{"compound": "cubic BAs", "space_group": "F-43m", "system": "-1.5% uniaxial strain along [001]", "method": "r²SCAN", "energy relative to the unstrained cell [meV/atom]": 2.547, "uniaxial stress, positive in tension [GPa]": -3.955}
{"compound": "KNa2Au3SbP", "space_group": "R3m, #160", "system": "(0001) plane strained biaxially by +0.8%", "method": "r²SCAN+rVV10", "energy relative to the unstrained cell [meV/atom]": 0.581, "mean in-plane stress, positive in tension [GPa]": 0.469}
{"compound": "BeCd3S2Se2", "space_group": "R3m, #160", "system": "(10-10) plane strained biaxially by -0.5%", "method": "BEEF-vdW", "energy relative to the unstrained cell [meV/atom]": 0.402, "mean in-plane stress, positive in tension [GPa]": -0.399}
{"compound": "SrCa2SSe2", "space_group": "Immm, #71", "system": "(001) in-plane biaxial strain of -3.6%, no out-of-plane cell relaxation", "method": "r²SCAN", "energy relative to the unstrained cell [meV/atom]": 29.96, "mean in-plane stress, positive in tension [GPa]": -5.428}
{"compound": "Tl2HgSiSe4", "space_group": "I-42m", "system": "+1.2% shear strain between [110] and [001]", "method": "AM05", "energy relative to the unstrained cell [meV/atom]": 0.080, "shear stress [GPa]": 0.084}
{"compound": "L10 AuCu", "system": "-0.8% strain applied along the [001] axis", "method": "revTPSS", "remark": "doubtful: the k-mesh, or the interpolation on it, may be too coarse", "energy relative to the unstrained cell [meV/atom]": 0.587, "uniaxial stress, positive in tension [GPa]": -0.814}
{"compound": "Ga3AlP2Sb2", "space_group": "Cmm2, #35", "system": "+3% strain applied along the [001] axis", "method": "r²SCAN+rVV10", "energy relative to the unstrained cell [meV/atom]": 5.534, "uniaxial stress, positive in tension [GPa]": 2.491}
{"compound": "tungstenite (WS2)", "space_group": "P6_3/mmc, #194", "system": "(0001) plane strained biaxially by -1%", "method": "r²SCAN+D3(BJ)", "energy relative to the unstrained cell [meV/atom]": 3.718, "mean in-plane stress, positive in tension [GPa]": -3.252}
{"compound": "NaAuBaTeSe", "space_group": "P2, #3", "system": "-1.6% strain applied along the [010] axis", "method": "PBEsol", "energy relative to the unstrained cell [meV/atom]": 0.489, "uniaxial stress, positive in tension [GPa]": -0.307}
{"compound": "AlBN2", "space_group": "Pm, #6", "system": "(100) plane strained biaxially by +1.2%", "method": "rev-vdW-DF2", "energy relative to the unstrained cell [meV/atom]": 2.274, "mean in-plane stress, positive in tension [GPa]": 3.260}
{"compound": "Cd4Zn3S5Te2", "space_group": "R3m, #160", "system": "(0001) plane strained biaxially by -1%", "method": "PET-OMat-S+D3(BJ) (machine-learned potential)", "energy relative to the unstrained cell [meV/atom]": 1.347, "mean in-plane stress, positive in tension [GPa]": -0.873}
{"compound": "NiAs-type ScTe", "system": "+3% strain applied along the [11-20] axis", "method": "PET-MAD-S 1.6 (machine-learned potential)", "energy relative to the unstrained cell [meV/atom]": 4.055, "uniaxial stress, positive in tension [GPa]": 1.620}
{"compound": "cubic ZnS", "system": "(111) plane strained biaxially by +1%", "method": "PBEsol+D3", "energy relative to the unstrained cell [meV/atom]": 1.615, "mean in-plane stress, positive in tension [GPa]": 1.666}
{"compound": "ordered Mg0.5Zn0.5O", "space_group": "Pmn2_1, #31", "system": "(001) plane strained biaxially by +1.6%", "method": "r²SCAN", "energy relative to the unstrained cell [meV/atom]": 2.514, "mean in-plane stress, positive in tension [GPa]": 2.025}
{"compound": "cristobalite-type BAsO4", "space_group": "I-4, #82", "system": "(110) in-plane biaxial strain of +2.4%, no out-of-plane cell relaxation", "method": "PET-MAD-S 1.6 (machine-learned potential)", "energy relative to the unstrained cell [meV/atom]": 6.149, "mean in-plane stress, positive in tension [GPa]": 3.442}
{"compound": "SrAg4Sb2", "space_group": "R-3m", "system": "+3% uniaxial strain along [11-20], other dimensions held", "method": "PET-OMat-S (machine-learned potential)", "energy relative to the unstrained cell [meV/atom]": 5.995, "uniaxial stress, positive in tension [GPa]": 2.595}
{"compound": "LiHg2BSe4", "space_group": "I-4", "system": "+1.5% biaxial strain in the (001) plane", "method": "r²SCAN", "energy relative to the unstrained cell [meV/atom]": 2.052, "mean in-plane stress, positive in tension [GPa]": 0.930}
{"compound": "wurtzite SiC", "system": "+1.2% strain applied along the [1-100] axis", "method": "SCAN+rVV10", "energy relative to the unstrained cell [meV/atom]": 2.314, "uniaxial stress, positive in tension [GPa]": 6.056}
{"compound": "layered LiNbO2", "system": "+2% strain applied along the [11-20] axis", "method": "r²SCAN", "energy relative to the unstrained cell [meV/atom]": 4.557, "uniaxial stress, positive in tension [GPa]": 7.920}
{"compound": "MgZnIn4O8", "space_group": "F-43m, #216", "system": "-0.75% strain applied along the [111] axis", "method": "r²SCAN+rVV10", "energy relative to the unstrained cell [meV/atom]": 0.436, "uniaxial stress, positive in tension [GPa]": -1.467}
{"compound": "chalcopyrite MgSiP2", "system": "-0.75% strain applied along the [001] axis", "method": "WC", "energy relative to the unstrained cell [meV/atom]": 0.101, "uniaxial stress, positive in tension [GPa]": -0.204}
{"compound": "RhSn2", "space_group": "I4/mcm", "system": "+2% biaxial strain in the (001) plane", "method": "HISS", "remark": "doubtful", "energy relative to the unstrained cell [meV/atom]": 12.60}
{"compound": "ZrGeO4", "space_group": "Cmmm", "system": "+0.8% biaxial strain in the (010) plane", "method": "rigid-ion Morse (force field)", "energy relative to the unstrained cell [meV/atom]": 3.218, "mean in-plane stress, positive in tension [GPa]": 5.720}
{"compound": "YAgSn2S4", "space_group": "P2/m", "system": "-1% uniaxial strain along [001]", "method": "LDA", "energy relative to the unstrained cell [meV/atom]": 0.490, "uniaxial stress, positive in tension [GPa]": -0.720}